* Bi3Zn4K (R-3m): DFT (r2SCAN) calculated bandgap 0.00 eV
* GaPtGe (F-43m): HSE12s+SOC calculated bandgap 0.00 eV